Simulation summary

1. rock-salt MgO, Pt(Mg), charge +1, spin 1/2, about D4h symmetry, nucleus: Mg with 6 O at 2.02 to 2.11 Å, 4.28 Å from the atom with the most spin, mean of 2 alike: HSE06 CQ(²⁵Mg) -4.27 MHz, asymmetry parameter of the electric-field-gradient (EFG) tensor 0.00, Voronoi atomic spin population ρ 0.011 electrons, s-projected spin magnetization within the atom's PAW sphere 0.002 electrons, l = 1 component of the spin population in the atom's PAW sphere 0.003 electrons, d-orbital spin population in the atom's PAW sphere 0.001 electrons